DFT results

Crystal, Case, Functional, Remark, "Trap energy ET − EV for the +1/0 transition, with EV of 4H-SiC [eV]", "Trap energy ET − EV for the 0/-1 transition, with EV of 4H-SiC [eV]"
O-vacancy–N complex near the interface of SiO2 on the basal polar faces of 4H-SiC, "0.7 Å into the amorphous SiO2 from interface 2, the C face, (000-1), of 4H-SiC against SiO2", DFT (r2SCAN), one site in one model; the same calculation in HSE06 missed its lab check, 0.37, 1.67